[r2SCAN+rVV10//rev-vdW-DF2] Al(C₂H₅)₃Br* + TiBr₃* -> Al(C₂H₅)₂Br* + Ti(C₂H₅)Br₃* on γ-TiAl(110) with Al termination (remark: the same calculation in rev-vdW-DF2 missed its lab check; the energy of spin polarization is rev-vdW-DF2's; the slab's lower magnetic state isn't used): E_act vs. separately adsorbed reactants = 0.26 eV
[optB88-vdW//rev-vdW-DF2] reaction of adsorbed H₂ with adsorbed O to give adsorbed OH and adsorbed H on Ru(101̄5) pre-covered with 8.9 O atoms per nm², slab cell with a surface area of 1.35 nm² (remark: the same calculation in rev-vdW-DF2 missed its lab check on clean surfaces' barriers; the layer rearranges into a higher form than its reference, and a lower one may exist; the search may have missed a lower arrangement of the layer): E_act vs. separately adsorbed reactants = 0.44 eV, reverse activation energy relative to the separately adsorbed products = 1.25 eV, transition-state energy relative to that on the clean surface, both referenced to the gas phase = 1.23 eV
[r2SCAN+rVV10//rev-vdW-DF2] surface reaction Rh(CH₂CHCHCH₂)(ads) + O(ads) → Rh(CH₂CHCHCH)(ads) + OH(ads) on Rh(111) (remark: the same calculation in rev-vdW-DF2 missed its lab check; the slab's lower magnetic state isn't used): E_act vs. separately adsorbed reactants = 1.60 eV
[optB88-vdW//rev-vdW-DF2] reaction Ti(NH2)(Cp)* + H* → Ti(NH2)* + CpH* on N/Ti-terminated TiN(100) (remark: the same calculation in rev-vdW-DF2 missed its lab check; a lower minimum lies just before the saddle; only an estimate, as no saddle converged): E_act vs. separately adsorbed reactants = 2.33 eV